First-principles data

According to r2SCAN (on a learned potential's structure, grain ang: 18, mesh ang: 48, relaxed ang: 10), a Σ11(113) Rh grain boundary with P segregated to interstitial site 1 has a segregation energy normalised per defect of -0.91 eV and a grain boundary energy of -0.69 J m⁻².